DFT results

Compound; Symmetry; Case; Theory; Remark; Result
YRhGe; Pnma; (110)-oriented surface, 9.1 Å thin film; MVS; -; calculated bandgap 0.00 eV
PtAgCu2; P4/mmm; (110)-oriented surface, 7.9 Å thin film; r2SCAN+SOC; -; work function φ 4.79 eV
CsRbHgSn; Amm2; neutral mercury self-interstitial (Hg_i), 32-atom host supercell; DFT-HSE06; -; "calculated largest energy gap near the Fermi level 0.742 eV; calculated energy gap between occupied and unoccupied states 0.742 eV"
Co7Pd2Ni5; P3m1; -; OFR2; doubtful: it includes the strain energy of another functional's geometry; E_form 0.07 eV atom⁻¹
MgScPt; P-62m; (10-10)-oriented surface, 18.4 Å thin film; HSE03; doubtful: it includes the strain energy of another functional's geometry; surface formation energy 1.27 J m-2
AlNi6Cu; P4/mmm; -; DFT-r2SCAN; -; volume 10.8 Å³ per atom
HfTiN2; Pmmn; (010)-oriented surface, 6.6 Å thin film; PET-OMAD-S (machine-learned potential); -; surface formation energy 1.37 J m-2
ScBi2SbSe6; Cm; sheet, 2 layers; DFT (LDA); doubtful; conduction band minimum below the vacuum level 5.52 eV